Calculated properties

When TcN (space group P6₃/mmc) is calculated with optB88-vdW, the ΔHf is -0.13 eV/atom.
When CrTiCSi (space group R3m) (6 GPa) is calculated with rev-vdW-DF2, the electronic DOS in a window of about ±0.2 eV centered on the Fermi energy is 0.944 states/eV per atom and the Fermi-surface average of vF is 2.314 10⁵ m/s.
We ran DFT (PBEsol) on NbBiSr₂O₆ (space group Pmm2) and found that its calculated bandgap is 1.39 eV.
We ran GW (G0W0@PBE) on CsCl-type CsBr (space group Pm-3m) and found that its calculated bandgap is 6.67 eV. When CsBr (Pm-3m) is measured, the band gap is 7.3 eV (CsCl type, mostly low-temperature values).
When SnGeSi₂O₈ (space group Imm2) is calculated with DFT (LDA), the harmonic mean of the directional hole effective masses is 1.316 mₑ.
We ran PET-MAD-S 1.6 (machine-learned potential) on AlBN₂ (space group P3m1) ((0001) plane strained biaxially by +2%, remaining dimensions unchanged) and found that its E(ε) − E(0) is 12.14 meV atom⁻¹ and its average in-plane stress (tensile positive) is 11.30 GPa.
When Fe₅Ti₃ (space group Im-3m) is calculated with DFT (LDA), the calculated bandgap is 0.00 eV.
When ReNbB (space group Fmmm) (ε_[001] = +3%, uniaxial) is calculated with DFT (PBEsol), the calculated bandgap is 0.00 eV.
We ran DFT (PBEsol) on ordered AlP₀.₅As₀.₅ (space group P3m1) (+1.2% [1-100]/[0001] shear strain) and found that its static relative permittivity is 11.1.
We ran PET-OMAD-S (machine-learned potential) on K₂Te₃ (space group Pnma) (remark: doubtful) and found that its ΔHf is -0.71 eV/atom.
When SnMo₃S₈ (space group Imm2) ((010) plane strained biaxially by +2.25%, remaining dimensions unchanged) is calculated with DFT (LDA), the electronic DOS in a window of about ±0.4 eV centered on the Fermi energy is 0.235 states/eV per atom.
We ran PET-OMAD-S (machine-learned potential) on BeHg₄SeTe₄ (space group R3m) and found that its average volume per atom is 30.9 Å3/atom.